ordered ZrNbSn₀.₇₅Ge₀.₂₅ (space group Amm2)
functional: GGA-PBEsol
volume: 20.0 Å³/atom

cubic perovskite CsYbCl3 (space group Pm-3m), +2.4% uniaxial strain along [110]
functional: r²SCAN
volume: 32.0 Å³/atom

Cu6SnMoSe4S4 (space group Imm2)
functional: r²SCAN+rVV10
volume: 20.6 Å³/atom

Yb₆NbO₁₂ (space group R-3)
functional: r²SCAN
remark: doubtful: two programs disagree under PBEsol
volume: 12.9 Å³/atom

KAlTe₂ (space group C2)
functional: vdW-DF3-opt1
volume: 40.4 Å³/atom

RbHI₂ (space group I4/mcm)
functional: GGA-PBEsol
volume: 36.6 Å³/atom

CaCo₂B₂O (space group I4/mmm)
functional: HSE
volume: 10.1 Å³/atom

ordered AlP₀.₆As₀.₄ (space group Cm)
functional: GGA-PBEsol
volume: 21.4 Å³/atom

CuSi (space group Immm), at 5 GPa
functional: GGA-PBEsol
volume: 13.2 Å³/atom

AlZr2Au3 (space group P4/mmm)
functional: HSE
volume: 18.3 Å³/atom

RbBaSrTlI₆ (space group R3)
functional: r²SCAN+SOC
volume: 51.7 Å³/atom

LaPdIrGe₂ (space group I-4m2)
functional: r²SCAN
volume: 19.2 Å³/atom

BeZn₂S₃ (space group Imm2), at 3 GPa
functional: GGA-PBEsol
volume: 16.8 Å³/atom

Ca₂O₂Cl₃ (space group C2/m)
functional: GGA-PBEsol
volume: 21.7 Å³/atom

ordered Sr₀.₅Ca₀.₅Si₂ (space group I-4m2)
functional: PET-OMat-S (machine-learned potential)
volume: 22.0 Å³/atom

TlCu₃S₂ (space group P-3m1)
functional: GGA-PBEsol
volume: 21.9 Å³/atom